Calculated properties

1. GeS4Sb2 [I-4m2, tetragonal]: DFT (PBE) average volume per atom 23.4 Å3/atom
2. Al5Co2Ir3 [C2/m, monoclinic]: DFT (PBE) electronic DOS in a window of about ±0.2 eV centered on the Fermi energy 0.376 states/eV per atom, DOS spin polarization near EF 37.86 %, largest local magnetic moment (spin contribution) 0.223 μB
3. GaIn3Se2Te2, 2D slab: SCAN (remark: doubtful) CBM depth below vacuum 4.27 eV
4. AlGaS3 [R-3, rhombohedral]: DFT (PBEsol) formation energy -0.83 eV per atom